First-principles data

[transition-state theory on optB88-vdW//r2SCAN+rVV10] bare W(110), reaction [C2H3O2]* + MoO2Cl2 → Cl* + [C2H3O2]MoO2Cl* at a full inhibitor layer of acetic acid (bound by AcOH → C2H3O2* + ½ H2; 7.4 per nm²), less one molecule per cell,, 1.48 nm² cell, gas at 10 Pa (remark: not checked against measurements; from a constrained structure, not a true saddle; with estimated vibrations): Arrhenius activation energy of the reaction from the adsorbed state (400 °C) = 1.30 eV, log10 of the rate constant of the reaction from the adsorbed state in s⁻¹ (400 °C) = 3.5, log10 of the reverse rate constant in s⁻¹ (400 °C) = 10.7, log10 of the forward rate per site in s⁻¹, ignoring the reverse reaction (400 °C) = -2.4
[transition-state theory on r2SCAN+rVV10] methyl-functionalized amorphous SiO2 (model of SiOCH) with 2.8 Si-CH3/nm² and 1.4 OH/nm², reaction O-H* + Si(nPr)Cl3 → O-Si(nPr)Cl2* + HCl (Si(nPr)Cl3 = trichloro(propyl)silane), at a gas pressure of 10 Pa, in a 1.45 nm² simulation cell (remark: this method missed its lab check on sticking probabilities; one patch of a glass that a learned potential made; the slab may have a lower form): Arrhenius activation energy of the reaction from the adsorbed state (250 °C) = 1.06 eV, log10 of the prefactor of the reaction from the adsorbed state in s⁻¹ (250 °C) = 11.0, log10 of the rate constant of the reaction from the adsorbed state in s⁻¹ (250 °C) = 0.8, log10 of the reverse rate constant in s⁻¹ (250 °C) = -2.2, log10 of the reaction probability per collision (250 °C) = -11.5
[transition-state theory on HSE06-D3(BJ)//r2SCAN+rVV10] a-Al2O3 with an OH site density of 7.2 sites/nm², reaction [CH3S]* + Mo(CO)6 → [CH3S]Mo(CO)5* + CO at a full inhibitor layer of methanethiol (bound by MeSH + OH* → CH3S* + H2O; 4.5 per nm²), less one molecule per cell,, at a gas pressure of 10 Pa, in a 1.11 nm² simulation cell (remark: not checked against measurements; an unconfirmed saddle; one patch of a glass that a learned potential made; the slab has a lower form; with estimated vibrations): Arrhenius activation energy of the reaction from the adsorbed state (250 °C) = 1.05 eV, log10 of the rate constant of the reaction from the adsorbed state in s⁻¹ (250 °C) = 2.0, log10 of the reverse rate constant in s⁻¹ (250 °C) = 5.7, log10 of the reaction probability per collision (250 °C) = -7.4
[transition-state theory on r2SCAN+rVV10] amorphous Si3N4 with F and NH surface densities of 4.3 and 4.3 nm⁻², respectively, reaction RuO4 → RuO3* + O* (with further changes of bonds, opening one of the surface's Si-N bonds), at a gas pressure of 10 Pa, in a 1.16 nm² simulation cell (remark: this method missed its lab check on sticking probabilities; a higher saddle may lie on the way; an unconfirmed saddle; an upper limit; its edge-sharing tetrahedra may be unusually reactive; one patch of a glass that a learned potential made; the slab has a lower form; with estimated vibrations): Arrhenius activation energy of the reaction from the adsorbed state (250 °C) = 1.03 eV, log10 of the prefactor of the reaction from the adsorbed state in s⁻¹ (250 °C) = 11.1, log10 of the rate constant of the reaction from the adsorbed state in s⁻¹ (250 °C) = 1.2, log10 of the reverse rate constant in s⁻¹ (250 °C) = -5.6, log10 of the reaction probability per collision (250 °C) = -9.5